Calculated properties

L12 Al3Ta was studied in DFT-HSE06 (remark: doubtful: the k-mesh, or the interpolation on it, may be too coarse), where its density of states within about 0.2 eV of the Fermi level equals 0.476 states/eV per atom and its mean Fermi velocity equals 6.176 10⁵ m/s.
Ga4SSe3Te2 [R3m] was studied in optB86b-vdW, where its density of states within about 0.2 eV of the Fermi level equals 0.278 states/eV per atom.